DFT results

Task: estimate the harmonic transition-state theory on optB88-vdW//rev-vdW-DF2 result for the reaction of adsorbed ZnF with adsorbed H to form adsorbed Zn and adsorbed HF on Ru(0001) (remark: the same calculation in rev-vdW-DF2 missed its lab check on barriers; the saddle is only one stage's, and another may be higher; DFT didn't follow the whole path).
Answer: log10 of the forward rate constant in s⁻¹ (200 °C, per site at unit coverages) 2.2, log10 of the forward rate constant in s⁻¹ (300 °C, per site at unit coverages) 4.1, log10 of the forward rate constant in s⁻¹ (400 °C, per site at unit coverages) 5.5 and log10 of the backward rate constant in s⁻¹ (300 °C, per site at unit coverages) 12.0

Task: estimate the harmonic transition-state theory on r2SCAN+rVV10//rev-vdW-DF2 result for the surface dissociation step C2H2(ad) → 2 CH(ad) on RhAl(110), Al/Rh termination (remark: the same calculation in rev-vdW-DF2 missed its lab check on barriers).
Answer: log10 of the forward rate constant in s⁻¹ (200 °C) -9.0, log10 of the forward rate constant in s⁻¹ (300 °C) -5.1, log10 of the forward rate constant in s⁻¹ (400 °C) -2.4, log10 of the backward rate constant in s⁻¹ (300 °C, per site at unit coverages) 6.5 and log10 of the reaction probability per collision from the gas (300 °C) -0.1